Computed values

the Σ5 (210)[001] symmetric tilt grain boundary in fcc Cu; DFT-r2SCAN; shortest Cu-Cu distance 2.27 Å